Simulation summary

## α-cristobalite SiO2(101) with single silanols (one OH per surface Si) at 4.9 per nm², reaction O-Mo(NtBu)2(NMe2)* + H2O → O-Mo(NtBu)2(OH)* + HNMe2 (co-reactant's ligand exchange; following O-H* + Mo(NtBu)2(NMe2)2 → O-Mo(NtBu)2(NMe2)* + HNMe2; the grafted Mo is bonded to one O of the surface), lateral cell area of 1.63 nm²
r²SCAN+rVV10 results
length of the newly formed Mo-O bond in the product: 2.01 angstrom
length of the newly formed H-O bond in the product: 0.96 angstrom